Simulation summary

When the ligand transfer F* + TiBr4 → Br* + TiFBr3, which hands Br to a top Ga atom (originally bonded to 3 F and 2 O) on fluorinated β-Ga₂O₃(010) with 11.6 F/nm² (surface unit cell of 1.37 nm²) is calculated with RPBE//r2SCAN+rVV10 (remark: not checked against measurements; the surface is metastable, as it has a lower form), the energy of the most strongly bound state found (relative to the separated reactants) is -0.58 eV and the reaction energy (from the most strongly bound state found to the separated products) is -0.03 eV.

We ran RPBE//r2SCAN+rVV10 on the ligand transfer F* + SiCl2(CH3)2 → Cl* + SiFCl(CH3)2, which hands Cl to a top In atom (originally bonded to 3 O and 3 F) on bixbyite-structure In₂O₃(111) fluorinated to 3.4 F per nm² (surface unit cell of 1.78 nm²) (remark: not checked against measurements) and found that its energy of the most strongly bound state found (relative to the separated reactants) is -0.57 eV and its reaction energy (from the most strongly bound state found to the separated products) is -0.21 eV.